{"compound": "In3Ga4AlSb8", "space_group": "Cm", "system": "neutral Al on the Sb site (site 7 of 8), 48-atom host supercell, chemical potentials taken from the elemental phases", "method": "WC", "remark": "doubtful: it includes the strain energy of another functional's geometry", "formation energy [eV]": 1.7}
{"compound": "Ca2IrAgC", "space_group": "P4/mmm", "system": "neutral C vacancy, 30-atom host supercell, chemical potentials taken from the elemental phases", "method": "r2SCAN", "formation energy [eV]": 1.2}
{"compound": "CsBC4N4", "space_group": "C2/c", "system": "neutral C vacancy, 40-atom host supercell, chemical potentials taken from the elemental phases", "method": "optB88-vdW", "remark": "doubtful: it includes the strain energy of another functional's geometry", "formation energy [eV]": 2.3}
{"compound": "ordered AlP0.25As0.75", "space_group": "Pm", "system": "neutral P vacancy, 32-atom host supercell, chemical potentials taken from the elemental phases", "method": "MACE-MPA-0 (machine-learned potential)", "formation energy [eV]": 3.7}
{"compound": "Y2ScGaN", "space_group": "P4/mmm", "system": "neutral Ga on the Sc site, 30-atom host supercell, chemical potentials taken from the elemental phases", "method": "PBEsol", "formation energy [eV]": 1.8}
{"compound": "Ni2AuIn", "space_group": "P4/mmm", "system": "neutral Ni vacancy, 32-atom host supercell, chemical potentials taken from the elemental phases", "method": "PBEsol", "formation energy [eV]": 0.5}
{"compound": "CdHg2Zn3S6", "space_group": "P3m1", "system": "neutral S vacancy (next to 1 Hg and 3 Zn), 48-atom host supercell, chemical potentials taken from the elemental phases", "method": "r2SCAN", "formation energy [eV]": 2.3}
{"compound": "ordered HfGa0.5Al1.5", "space_group": "R-3m", "system": "neutral Al on the Ga site, 24-atom host supercell, chemical potentials taken from the elemental phases", "method": "TM", "remark": "doubtful: it includes the strain energy of another functional's geometry", "formation energy [eV]": 0.2}
{"compound": "Zr2GaN", "space_group": "P6_3/mmc", "system": "neutral Ga vacancy, 32-atom host supercell, chemical potentials taken from the elemental phases", "method": "MACE-MPA-0 (machine-learned potential)", "formation energy [eV]": 2.1}
{"compound": "ordered ZnSe0.6Te0.4", "space_group": "R3m", "system": "neutral Zn vacancy (site 5 of 5), 40-atom host supercell, chemical potentials taken from the elemental phases", "method": "LDA", "remark": "doubtful: it includes the strain energy of another functional's geometry", "formation energy [eV]": 2.7}
{"compound": "KGaSb4", "space_group": "Pnma", "system": "neutral Sb vacancy (site 3 of 4), 48-atom host supercell, chemical potentials taken from the elemental phases", "method": "r²SCAN+D3(BJ)-ATM", "formation energy [eV]": 1.7}
{"compound": "Mg3Y2Cu", "space_group": "R-3m", "system": "neutral Mg-on-Cu antisite, 24-atom cell, from the pure elements", "method": "r²SCAN+D3(BJ)+SOC", "formation energy [eV]": -0.2}
{"compound": "Pd2AgCu5", "space_group": "I4/mmm", "system": "neutral Ag on the Cu site (next to 2 Ag, 6 Cu and 4 Pd), 32-atom host supercell, chemical potentials taken from the elemental phases", "method": "AM05", "remark": "doubtful: it includes the strain energy of another functional's geometry", "formation energy [eV]": 0.2}
{"compound": "PtBi2", "space_group": "P-3m1", "system": "neutral interstitial O atom, 27-atom supercell, Bi-rich conditions", "method": "HSE06", "remark": "doubtful: it includes the strain energy of another functional's geometry", "formation energy [eV]": -0.2}
{"compound": "TaNiSi", "space_group": "P-62m", "system": "neutral Si vacancy (next to 3 Ni and 6 Ta), 27-atom host supercell, chemical potentials taken from the elemental phases", "method": "SevenNet-l3i5 (machine-learned potential)", "formation energy [eV]": 2.7}
{"compound": "NbIrCo4", "space_group": "F-43m", "system": "neutral interstitial C atom, 24-atom host supercell, chemical potentials taken from the elemental phases", "method": "MACE-MPA-0 (machine-learned potential)", "formation energy [eV]": 1.4}
{"compound": "ordered Sn0.5Ge1.5C", "space_group": "P3m1", "system": "neutral Ge self-interstitial, 24-atom host supercell, chemical potentials taken from the elemental phases", "method": "r2SCAN", "formation energy [eV]": 3.6}
{"compound": "Sr2Pd3InGe4", "space_group": "P-4m2", "system": "neutral Sr vacancy, 30-atom host supercell, chemical potentials taken from the elemental phases", "method": "SevenNet-l3i5 (machine-learned potential)", "formation energy [eV]": 2.9}
{"compound": "Al2B5N7", "space_group": "Cm", "system": "neutral Al vacancy, 70-atom cell, from the pure elements", "method": "MACE-MPA-0 (machine-learned potential)", "remark": "doubtful: it includes the strain energy of another functional's geometry", "formation energy [eV]": 4.0}
{"compound": "Cd2Zn3S3Se2", "space_group": "Cm", "system": "neutral S vacancy (next to 1 Cd and 3 Zn), 30-atom host supercell, chemical potentials taken from the elemental phases", "method": "PET-MAD-S 1.6 (machine-learned potential)", "formation energy [eV]": 3.6}
{"compound": "TiSn3S6Te2", "space_group": "P3m1", "system": "neutral S vacancy (site 5 of 6), 36-atom host supercell, chemical potentials taken from the elemental phases", "method": "LDA", "remark": "doubtful: it includes the strain energy of another functional's geometry", "formation energy [eV]": 1.6}
{"compound": "NiSO4", "space_group": "Cmcm", "system": "neutral Ni interstitial, 36-atom cell, from the pure elements", "method": "r2SCAN", "remark": "not the ground state; doubtful", "formation energy [eV]": 3.1}
{"compound": "CaSb", "space_group": "P-62m", "system": "neutral Ca self-interstitial, 36-atom supercell, Sb-rich conditions", "method": "PBEsol", "remark": "doubtful: the cell's symmetry or starting geometry may have kept it from a lower structure", "formation energy [eV]": 0.8}
{"compound": "Ca5Au2Sn", "space_group": "Fmmm", "system": "neutral Sn vacancy, 32-atom host supercell, chemical potentials taken from the elemental phases", "method": "r²SCAN+SOC", "formation energy [eV]": 2.4}